Simulation summary

diffusion Monte Carlo on cohesion (with LDA's fixed nodes) predicts that corundum (Al2O3) has a cohesive energy E_coh from diffusion quantum Monte Carlo of 6.44 eV atom⁻¹. Experiment gives Al2O3 (R-3c) a cohesive energy of 6.342 eV per atom (hexagonal, 0 K).